DFT results

| compound | system | method | remark | result |
|---|---|---|---|---|
| rhombohedral MoS2 | Ta_i | r2SCAN+rVV10 | the spin is unsure; a lower state may be missing | N_unpaired (q = +3) 2; N_unpaired (q = +1) 0.0; N_unpaired (q = 0) 1; Ta site-projected magnetic moment inside the PAW augmentation sphere, defect charge +3 1.04 μ_B; Ta site-projected magnetic moment inside the PAW augmentation sphere, defect charge 0 0.20 μ_B |
| gas-phase reaction Ti(nPr)(OMe)3 → Ti(OMe)3 + nPr | - | r2SCAN-D4//PBE0-D3(BJ) | - | bond dissociation enthalpy at 298 K 223.1 kJ/mol |
| unsupported (101) nanosheet comprising 5 cationic layers of t-HfO2 (P42/nmc) | top and bottom surfaces each with 2 H2O added per 45 Å², Miller indices of the 3.6 × 3.6 × 5.2 Å cell | r2SCAN on r2SCAN+rVV10 geometries | not checked against measurements; it may have no barrier to the lower form; sensitive to the arrangement of H; only metastable | absolute difference in E_vac between the top and bottom surfaces 0.01 eV |
| solid Ta(acac)(OMe)4 | molecular solid, Pbca (No. 61), 8 formula units per unit cell | r2SCAN+rVV10//rev-vdW-DF2 | the same calculation in rev-vdW-DF2 missed its lab check on differences between like compounds | sublimation energy excluding zero-point and thermal contributions 138.4 kJ/mol; sublimation enthalpy at 298 K, estimated as the static lattice energy magnitude minus 2RT 133.4 kJ/mol |